| Compound | Symmetry | Theory | Result |
|---|---|---|---|
| BaLa2PtO5 | P4/mbm | r2SCAN meta-GGA | pressure derivative of the band gap 10.0 meV/GPa; calculated bandgap volume deformation potential α_V -1.25 eV; calculated volume deformation potential of the minimum direct band gap -1.91 eV; modulus of hydrostatic compression 125 GPa |
| Rb4As2S5 | Cm, #8 | HSE06 hybrid DFT | calculated VBM–CBM gap 3.0 eV |